First-principles data

compound; space group; case; method; remark; formation energy [eV]
Ba₃Bi₂O₉Sc; P3̄m1, No. 164; neutral barium monovacancy (site 2 of 2), relative to the pure elements, supercell of 30 atoms; optB88-vdW; doubtful: it includes the strain energy of another functional's geometry; 7.43